First-principles data

Crystal, Space group, Functional, Remark, Heat of formation [eV atom⁻¹]
Cu4Fe2SiGeS8, Pm, DFT-HSE06, -, -0.63
Sr3Ga2O6, I4/mmm, SevenNet-0 (machine-learned potential), -, -2.43
TiPt2S3Se3, P3m1, HSE06+D3(BJ), doubtful: it includes the strain energy of another functional's geometry, -0.76
Ba2Y2LiAg3, I4mm, DFT-PBEsol, -, -0.17
MgHfPd, P4/nmm, DFT-r2SCAN, -, -0.54
In2GaAl3As6, C222, DFT-PBEsol, -, -0.33
MgLaAgIn, F-43m, PET-OMAD-S (machine-learned potential), -, -0.34
Al3P2As, C222, DFT-r2SCAN, -, -0.71
TiTaNbC3, P-3m1, DFT-HSE06, -, -0.85
K2H2S, C2/c, DFT (LDA), -, -0.79
CsNaTe, P-6m2, r²SCAN+D3(BJ), -, -1.15
TiCu5Sb, P4/mmm, PET-OMat-S (machine-learned potential), -, 0.13
CaCuO2, P4/mmm, DFT-PBEsol, -, -1.85
HfPt2Ag, I4/mmm, DFT-PBEsol, -, -0.79
LaAuZnSb2, P3m1, DFT (LDA), -, -0.57
Ni2AuSi, P4/mmm, DFT-r2SCAN, -, -0.09